{"formula": "a-Al2O3 with a surface OH coverage of 7.2 per nm²", "case": "reaction O-H* + MoO2Cl2 → O-MoO2Cl* + HCl at a full inhibitor layer of butylamine (bound by BuNH2 + OH* → C4H10N* + H2O; 3.6 per nm²), less one molecule per cell,, supercell area of 1.11 nm²", "xc": "optB88-vdW//r2SCAN+rVV10", "remark": "not checked against measurements; one patch of a glass that a learned potential made; the slab has a lower form", "ΔE, separated reactants → adsorbed products [eV]": -1.08}
{"formula": "the reaction Si2H6* → SiH3SiH2* + H* on Si-terminated HfSi(210) (axes b < c < a)", "xc": "optB88-vdW//rev-vdW-DF2", "remark": "not checked against measurements", "reaction energy for separately adsorbed reactants and products [eV]": -0.40}
{"formula": "the reaction Ir(CH2CHCHCH2)(Cp)* + H* → Ir(CH2CHCHCH2)* + CpH* on Ir(111)", "xc": "optB88-vdW//rev-vdW-DF2", "remark": "this method puts whole depositions too far uphill", "reaction energy for separately adsorbed reactants and products [eV]": -2.57}
{"formula": "clean (0001) surface of ruthenium", "case": "reaction Ru(tmm)(CO)3 → Ru(tmm)(CO)2* + CO* (Ru(tmm)(CO)3 = tricarbonyl(trimethylenemethane)ruthenium) at a full inhibitor layer of pentanenitrile (bound by BuCN → C5H8N* + ½ H2; 2.5 per nm²), supercell area of 1.57 nm²", "xc": "rev-vdW-DF2//r2SCAN+rVV10", "remark": "not checked against measurements; the inhibitors move aside, over an unknown barrier", "ΔE, separated reactants → adsorbed products [eV]": -0.48}
{"formula": "decomposition of chemisorbed or physisorbed CH3CCH to surface-bound CH3CC and H on Al/Co-terminated CoAl(110)", "xc": "r2SCAN+rVV10//rev-vdW-DF2", "remark": "not checked against measurements; the slab's lower magnetic state isn't used", "reaction energy for separately adsorbed reactants and products [eV]": 0.15}
{"formula": "the reaction CF2C(O)CHC(CF)O* → CC(O)CHC(CF2)O* + F* on Cu(111)", "xc": "rev-vdW-DF2", "remark": "not checked against measurements", "reaction energy for separately adsorbed reactants and products [eV]": -0.28}
{"formula": "clean (110) surface of tungsten", "case": "reaction MoOCl4 → MoOCl3* + Cl* at a full inhibitor layer of (dimethylamino)trimethylsilane (bound by SiMe3(NMe2) → SiC5H14N* + ½ H2; 2.0 per nm²), supercell area of 1.48 nm²", "xc": "rev-vdW-DF2//r2SCAN+rVV10", "remark": "not checked against measurements; other bonds change too; the inhibitors move aside, over an unknown barrier", "ΔE, separated reactants → adsorbed products [eV]": -4.17}
{"formula": "splitting of AlH2(CH2CHCH2)* into AlH2* + CH2CHCH2* on the mixed aluminum/iridium-terminated IrAl(110) surface", "xc": "rev-vdW-DF2", "remark": "this method puts whole depositions too far uphill; a bond is so stretched that an adsorbate may be little more than its pieces", "reaction energy for separately adsorbed reactants and products [eV]": -0.38}
{"formula": "H-covered 4H-SiC(000-1) with bilayer steps, apart from the reacting sites", "case": "reaction H(g) + SiH3* → SiH2* + H2(g) (abstraction by a radical) at a surface Si atom at a step's edge, neighbouring Si site occupied by H, cell area 2.62 nm²", "xc": "ωB97M-V//r2SCAN+rVV10 with a CCSD(T) cluster correction", "remark": "not checked against measurements", "energy change on going from the separated reactants to the separated products [eV]": -0.77, "reaction energy from separated reactants to adsorbed products, before desorption [eV]": -0.81, "ΔE_des of the gaseous product [eV]": 0.04}
{"formula": "dissociation of adsorbed N(CH3)2 into adsorbed CH3NCH2 and adsorbed H on the Si-terminated (021) surface of C49-TiSi2 (indexed with a < c < b)", "xc": "optB88-vdW//rev-vdW-DF2", "remark": "not checked against measurements", "reaction energy for separately adsorbed reactants and products [eV]": 0.37}
{"formula": "decomposition of surface-bound MoOI to surface-bound MoO and iodine adatom on Mo(110)", "xc": "rev-vdW-DF2", "remark": "this method puts whole depositions too far uphill", "reaction energy for separately adsorbed reactants and products [eV]": 0.24}
{"formula": "reaction of surface-bound Mo(NH)Br2 with one hydrogen adatom that leaves Mo(NH)Br and HBr adsorbed on the Mo/N-terminated (001) face of beta-phase Mo2N", "xc": "RPBE//rev-vdW-DF2", "remark": "this method puts whole depositions too far uphill", "reaction energy for separately adsorbed reactants and products [eV]": 1.31}
{"formula": "reaction Si2* → 2 Si* on Al-terminated θ-CuAl2(001)", "xc": "RPBE//rev-vdW-DF2", "remark": "not checked against measurements", "reaction energy for separately adsorbed reactants and products [eV]": -0.64}
{"formula": "hydroxylated ZrO2(-111) in the monoclinic phase, with 4.5 bridging OH/nm²", "case": "reaction O-H* + Ru(EtCp)2 → O-Ru(EtCp)* + EtCpH (Ru(EtCp)2 = bis(ethylcyclopentadienyl)ruthenium) at a full inhibitor layer of aniline (bound by aniline + OH* → C6H6N* + H2O; 2.3 per nm²), supercell area of 1.33 nm²", "xc": "HSE06-D3(BJ)//r2SCAN+rVV10", "remark": "not checked against measurements", "ΔE_r for non-interacting reactants going to non-interacting products [eV]": 1.31}
{"formula": "reaction cyclo[CH(Si)CHCHCHCH]* → (Cp)* + Si* on Ni-terminated δ-Ni2Si(100) (axes b < a < c)", "xc": "RPBE//rev-vdW-DF2", "remark": "not checked against measurements; the surface itself rearranges", "reaction energy for separately adsorbed reactants and products [eV]": 0.25}
{"formula": "a-Ta2O5 with a surface OH coverage of 4.7 per nm²", "case": "reaction aniline → NHPh* + H* (by N-H scission), supercell area of 1.27 nm²", "xc": "rev-vdW-DF2//r2SCAN+rVV10", "remark": "not checked against measurements; one patch of a glass that a learned potential made; the slab has a lower form", "ΔE, separated reactants → adsorbed products [eV]": -0.40}
{"formula": "CH3NH* → CH3* + NH* on Al-terminated Al3Ti(110)", "xc": "r2SCAN+rVV10//rev-vdW-DF2", "remark": "not checked against measurements", "reaction energy for separately adsorbed reactants and products [eV]": -0.38}
{"formula": "amorphous Si3N4 with NH2 and NH surface densities of 4.3 and 4.3 nm⁻²", "case": "etch step (*N)SiF3 + HF(g) + NH3(g) → *NH + NH3(g) + SiF4(g) (HF breaking the last Si-N back bond, with NH3 as the proton's relay; once the site has reacted with 2 HF; the site also has a dative bond to *NH2), initial coordination shell of Si: three F at 1.61, 1.61 and 1.63 Å, two N at 1.73 and 2.15 Å, rupture of the 1.73 Å bond, supercell area 1.16 nm²", "xc": "HSE06-D3(BJ)//r2SCAN+rVV10", "remark": "not checked against measurements; its edge-sharing tetrahedra may be unusually reactive; one patch of a glass that a learned potential made; one site of one small amorphous model; the surface is metastable, as it has a lower form", "ΣE(isolated products) − ΣE(isolated reactants) [eV]": -0.39}
{"formula": "otherwise passivated Si(110):H surface", "case": "reaction AsH2* + H* → AsH* + H2(g) (elimination from an adsorbed fragment; the group's H leaves with the other site's H) at two bonded surface atoms (Si-AsH2 and Si-H), simulation cell of area 1.25 nm²", "xc": "rev-vdW-DF2//r2SCAN+rVV10", "remark": "not checked against measurements", "reaction energy (to the separated products, at the best site found) [eV]": 1.26}
{"formula": "the reaction SiHN(CH3)2* → N(CH3)2* + SiH* on Co/Si-terminated CoSi(100)", "xc": "RPBE//rev-vdW-DF2", "remark": "not checked against measurements", "reaction energy for separately adsorbed reactants and products [eV]": 0.14}
{"formula": "a-SiO2 with a surface OH coverage of 4.1 per nm²", "case": "reaction O-H* + Ru(EtCp)(NC4H4) → O-Ru(EtCp)* + pyrrole (Ru(EtCp)(NC4H4) = (ethylcyclopentadienyl)(pyrrolyl)ruthenium), supercell area of 1.45 nm²", "xc": "ωB97M-V//r2SCAN+rVV10", "remark": "not checked against measurements; one patch of a glass that a learned potential made; the slab has a lower form", "ΔE, separated reactants → adsorbed products [eV]": -0.57, "ΔE_r for non-interacting reactants going to non-interacting products [eV]": 0.74, "annealed-surface reaction energy, separated reactants to separated products [eV]": 0.53, "gaseous product desorption energy [eV]": 1.32}
{"formula": "reaction AlH* → Al* + H* on Al-terminated γ-TiAl(110)", "xc": "optB88-vdW//rev-vdW-DF2", "remark": "this method puts whole depositions too far uphill", "reaction energy for separately adsorbed reactants and products [eV]": 0.19}
{"formula": "Al(CH3O)(CH3)* → Al(CH3O)* + CH3* on Al-terminated Al3Ta(110)", "xc": "optB88-vdW//rev-vdW-DF2", "remark": "this method puts whole depositions too far uphill", "reaction energy for separately adsorbed reactants and products [eV]": 0.89}
{"formula": "clean TiN (100) facet", "case": "reaction Ru(EtCp)2 → C14H17Ru* + H* (by C-H scission, on the surface's metal atoms; Ru(EtCp)2 = bis(ethylcyclopentadienyl)ruthenium) at a full inhibitor layer of trimethoxy(phenyl)silane (bound by SiPh(OMe)3 → SiC8H11O2* + CH3O*; 1.1 per nm²), less one molecule per cell,, supercell area of 1.78 nm²", "xc": "rev-vdW-DF2//r2SCAN+rVV10", "remark": "not checked against measurements; other bonds change too", "ΔE, separated reactants → adsorbed products [eV]": -0.07}